Calculated properties

- m-zirconia, F interstitial neighboring substitutional Nb on the Zr site (F_i–Nb_Zr), charge -1, spin 1/2, about C1 symmetry, nucleus: Zr with 7 O at 2.06 to 2.24 Å, 3.42 Å from the atom with the most spin: DD-PBE0 on HSE06 geometries (remark: hardly checked against measurements for such a metal; the isotropic part is numerically unsure by about 3 MHz; the isotropic part lacks core polarization) ⁹¹Zr Fermi contact term A_iso -8.11 MHz
- HZO (space group Pc, monoclinic), substitutional N on the O site neighboring substitutional F on the O site (N_O–F_O), polar orthorhombic phase, Hf and Zr in alternate (001) planes, charge +1, spin 1/2, on the O site with 1 Hf and 2 Zr at a mean 2.11 Å and the O site with 2 Hf and 1 Zr at a mean 2.11 Å, about C1 symmetry, nucleus: Zr with 6 O at 2.03 to 2.30 Å and 1 N at 2.22 Å, 2.22 Å from the atom with the most spin: r²SCAN on HSE06 geometries (remark: this charge is never the stable one; the isotropic part is numerically unsure by about 3 MHz; the isotropic part lacks core polarization; in a test radical the isotropic part was over 25% off the all-electron value) ⁹¹Zr Fermi contact term A_iso 11.1 MHz